Calculated properties

diamond-cubic germanium, Cd substitutional (Cd_Ge), at the measured lattice, charge 0, spin 1, about C3v symmetry, nucleus: Cd with 4 Ge at 2.51 to 2.57 Å, part of the defect, 2.57 Å from the atom with the most spin by HSE06 (remark: probably depends on the cell's size; sensitive to the k-mesh; rough, as it's sensitive to the k-mesh; the isotropic part lacks core polarization) -> cadmium-111 principal hyperfine constant smallest in magnitude 73.7 MHz, intermediate-magnitude principal value of the ¹¹¹Cd hyperfine tensor 73.7 MHz, ¹¹¹Cd principal hyperfine coupling of largest magnitude 148 MHz